Computed values

- Cd4SnS4Se [R3m], (11-20) facet, t_film = 7.8 Å: DFT-LDA (remark: doubtful: it includes the strain energy of another functional's geometry) specific surface energy 0.7 J m-2
- U3H2O10 [P-1], P substituting for O (P_O) (site 5 of 5), 1 out of 20: LDA+U (remark: doubtful) calculated max. energy gap near EF 0.674 eV